PBE0-D3(BJ)//ωB97X-D3(BJ) gives the gas-phase protolysis Rh(hfac)(CO)2 + CH3CH(CH3)OH → Rh(CH3CH(CH3)O)(CO)2 + Hhfac (Hhfac: hexafluoroacetylacetone (enol), hfac: hexafluoroacetylacetonate) (remark: the same calculation in ωB97M-V missed its lab check on transition metals' reaction enthalpies) a reaction enthalpy at 298 K of 124.7 kJ/mol. r2SCAN-D4//ωB97X-D3(BJ) predicts that the reaction of BCl3 with CH3C(O)OH to form BCl2OC(CH3)(O) and HCl in the gas phase has a reaction enthalpy at 298 K of -15.0 kJ/mol.